Calculated properties

| Formula | System | Theory | Remark | Total EI cross section (70 eV) [Å²] | Total EI cross section (100 eV) [Å²] | Total EI cross section (200 eV) [Å²] | Total EI cross section (500 eV) [Å²] | Total EI cross section (1000 eV) [Å²] |
|---|---|---|---|---|---|---|---|---|
| gaseous BCl(PH3) | name: chloro(phosphine)boron | binary-encounter-Bethe (BEB) theory on G0W0 levels//ωB97X-D3(BJ) | not checked against measurements; a ground state's spin is unsure | 10.6 | 9.95 | 7.44 | 4.16 | 2.47 |